{"compound": "MoCo7", "space_group": "#187", "method": "PBEsol", "remark": "without LO-TO splitting", "maximum zone-center phonon frequency (no LO-TO splitting) [cm⁻¹]": 299}
{"compound": "CuAgAl2Te4", "space_group": "#1", "system": "+3% biaxial strain in the (001) plane", "method": "PBEsol", "E(ε) − E(0) [meV per atom]": 13.11, "direction-averaged in-plane stress σ_ip (positive for tension) [GPa]": 2.430}
{"compound": "Mg2Pt2Ga3", "space_group": "#12", "method": "PET-OMat-S (machine-learned potential)", "remark": "without LO-TO splitting", "maximum zone-center phonon frequency (no LO-TO splitting) [cm⁻¹]": 263}
{"compound": "Na2H2Te", "space_group": "#15", "method": "sX-LDA", "remark": "doubtful", "electron effective mass [mₑ]": 0.32}
{"compound": "HfZrIr6B", "space_group": "#216", "method": "BEEF-vdW", "DOS within ~0.2 eV of E_F [states/eV per atom]": 0.403}
{"compound": "HfPt7", "space_group": "#139", "method": "MACE-MPA-0 (machine-learned potential)", "G_H [GPa]": 75.97, "polycrystalline Young's modulus (Hill) [GPa]": 205.8, "elastic constant C11 [GPa]": 309.3, "elastic constant C12 [GPa]": 208.9, "elastic constant C13 [GPa]": 193.4, "elastic constant C33 [GPa]": 312.6}
{"compound": "Sr2LaTaO6", "space_group": "#12", "system": "-3% biaxial strain in the (001) plane", "method": "r2SCAN", "harmonic mean of the directional hole effective masses [mₑ]": 2.595, "E(ε) − E(0) [meV per atom]": 15.88, "direction-averaged in-plane stress σ_ip (positive for tension) [GPa]": -5.512}
{"compound": "LaNi2O4", "space_group": "#88", "method": "PBEsol+DMFT", "maximum dynamically screened moment of a d shell in the paramagnetic state [μB]": 1.360, "largest instantaneous d-shell magnetic moment [μB]": 1.606, "mass enhancement factor": 6.785}
{"compound": "GdOH", "space_group": "R-3m", "method": "GAM", "harmonic mean of the directional hole effective masses [mₑ]": 0.928, "G_H [GPa]": 51.56, "polycrystalline Young's modulus (Hill) [GPa]": 130.5, "elastic constant C11 [GPa]": 176.9, "elastic constant C12 [GPa]": 71.06, "elastic constant C13 [GPa]": 51.92}
{"compound": "CdSnSTe", "space_group": "#10", "method": "PET-OMAD-S (machine-learned potential)", "lowest q = 0 optical phonon frequency ν_opt (minus sign if imaginary) [cm⁻¹]": 15.12}
{"compound": "SrZnYTaO6", "space_group": "F-43m", "method": "HSE06", "calculated E_gap [eV]": 4.22}
{"compound": "Nb2MoCo", "space_group": "#123", "method": "r2SCAN", "DOS within ~0.2 eV of E_F [states/eV per atom]": 0.577, "⟨v_F⟩ [10⁵ m/s]": 3.972, "electron spin polarization in an energy window around E_F [%]": 50.54, "maximum spin magnetic moment on a single atom [μB]": 1.581}
{"compound": "V4Cr", "space_group": "#166", "system": "-1% uniaxial strain along [0001]", "method": "r2SCAN", "DOS within ~0.2 eV of E_F [states/eV per atom]": 1.350, "E(ε) − E(0) [meV per atom]": 0.508, "uniaxial stress σ (positive in tension) [GPa]": -1.251}
{"compound": "NpAl3", "space_group": "#221", "method": "optPBE-vdW", "magnetic moment per atom [μB per atom]": 0.00}
{"compound": "PuPt5", "space_group": "#160", "method": "r2SCAN", "DOS within ~0.4 eV of E_F [states/eV per atom]": 0.955, "maximum spin magnetic moment on a single atom [μB]": 4.496}
{"compound": "NpCo2", "space_group": "#166", "method": "LDA", "magnetic moment per atom [μB per atom]": 0.00}
{"compound": "NbS2", "space_group": "#187", "system": "on the lattice of NbSe2", "method": "rev-vdW-DF2", "DOS within ~0.4 eV of E_F [states/eV per atom]": 0.759}
{"compound": "BeGa2Te4", "space_group": "#82", "system": "+1% biaxial strain in the (001) plane", "method": "RS-DDH", "calculated direct gap E_g,dir [eV]": 1.728}
{"compound": "BaPb", "space_group": "#194", "method": "HSE06", "remark": "doubtful: it includes the strain energy of another functional's geometry", "formation energy from the elements [eV atom⁻¹]": -0.49, "measured": "BaPb (Cmcm): formation enthalpy = -36 kcal/mol, or -0.781 eV/atom (298 K)"}
{"compound": "Tl2CdSiS4", "space_group": "#121", "system": "on the lattice of Tl2CdGeS4", "method": "r2SCAN", "harmonic mean of the directional hole effective masses [mₑ]": 0.847, "G_H [GPa]": 11.82, "polycrystalline Young's modulus (Hill) [GPa]": 31.46, "elastic constant C11 [GPa]": 48.91, "elastic constant C12 [GPa]": 17.87}
{"compound": "Mo3Fe2", "space_group": "#123", "method": "r2SCAN", "DOS within ~0.2 eV of E_F [states/eV per atom]": 0.717, "electron spin polarization in an energy window around E_F [%]": 22.92, "maximum spin magnetic moment on a single atom [μB]": 2.611}
{"compound": "Fe2Co5Ni5", "space_group": "#12", "system": "+1% biaxial strain in the (010) plane, other dimensions held", "method": "r2SCAN", "magnetic moment per atom [μB per atom]": 1.54}
{"compound": "CdSnSb2", "space_group": "#25", "method": "PBEsol", "total-energy difference E − E(ordered I-42d) [meV per atom]": 16.07}
{"compound": "Rh4NiSi2", "space_group": "#166", "method": "PBEsol", "formation energy from the elements [eV atom⁻¹]": -0.61}
{"compound": "ScMnAsO", "space_group": "#129", "system": "spins up-up-down-down", "method": "PBEsol", "calculated E_gap [eV]": 0.00}
{"compound": "K2LiMnH6", "space_group": "P-3m1", "method": "r2SCAN+rVV10", "magnetic moment per atom [μB per atom]": 0.20}
{"compound": "Nb2Mg", "space_group": "#139", "method": "OFR2", "DOS within ~0.2 eV of E_F [states/eV per atom]": 1.223, "⟨v_F⟩ [10⁵ m/s]": 2.982}
{"compound": "BiF4", "space_group": "#1", "method": "HSE06+D3(BJ)", "calculated E_gap [eV]": 1.94}
{"compound": "Pd3In2Sn3", "space_group": "#166", "method": "PBEsol+DMFT", "maximum dynamically screened moment of a d shell in the paramagnetic state [μB]": 0.007, "largest instantaneous d-shell magnetic moment [μB]": 0.657, "mass enhancement factor": 1.008}
{"compound": "Cs2NaLi2Br5", "space_group": "P1", "system": "P1 order", "method": "HSE06", "calculated E_gap [eV]": 5.55}
{"compound": "Hg3SnSe2Te2", "space_group": "#123", "method": "HSE06", "calculated E_gap [eV]": 0.00}
{"compound": "MnNi2In3", "space_group": "#123", "system": "at 4.5 GPa", "method": "PBEsol", "a [Å]": 3.026, "length of lattice vector c [Å]": 9.800, "mass per unit volume [g cm⁻³]": 9.566, "average nearest-neighbor distance [Å]": 2.673, "shortest bond length from In to its first coordination sphere [Å]": 2.652, "maximum first-shell bond length around indium [Å]": 3.146}